Simulation summary

amorphous In-Ga-Zn oxide (In:Ga:Zn = 1:3:6), O atom (bonded to 2 Ga and 2 Zn at 1.89 to 2.15 Å), defect-free, quenched sample 2; LAK on r²SCAN geometries (remark: such values missed their lab check; a learned potential made the glass); ¹⁷O quadrupolar coupling constant C_Q 2.74 MHz
amorphous HfO2 with 6.7 OH/nm², reaction [I]* + Hf(NMe2)4 → NMe2* + [I]Hf(NMe2)3 (Hf(NMe2)4 = tetrakis(dimethylamido)hafnium) at a full inhibitor layer of iodoethane (bound by EtI → C2H5* + I*; 1.7 per nm²), less one molecule per cell,, in-plane cell area 1.19 nm²; optB88-vdW//r²SCAN+rVV10 (remark: not checked against measurements; from a constrained structure, not a true saddle; one patch of a glass that a learned potential made; the constraint may raise the top); TS energy relative to separated reactants -0.40 eV; surface reaction barrier starting from the adsorbed state 1.22 eV